| formula | system | theory | remark | binding energy (positive if bound) relative to interstitial H 5.8 Å into the amorphous InGaZnO4 (Fermi level at the VBM of amorphous InGaZnO4) [eV] | binding energy (positive if bound) relative to interstitial H 5.8 Å into the amorphous InGaZnO4 (Fermi level at mid-gap of amorphous InGaZnO4) [eV] | binding energy (positive if bound) relative to interstitial H 5.8 Å into the amorphous InGaZnO4 (Fermi level at the CBM of amorphous InGaZnO4) [eV] |
|---|---|---|---|---|---|---|
| defect complex of C_O and H near the interface of amorphous HfO2 on amorphous InGaZnO4 | a-InGaZnO4 side of interface 1, d = 3.1 Å | hybrid DFT (HSE06) | one site in one model; includes a wider rearrangement of the stack; an unsure charge correction; the passivant doesn't stay bonded at the defect; its depth differs with its charge; not checked against measurements | 0.17 | 0.17 | 0.17 |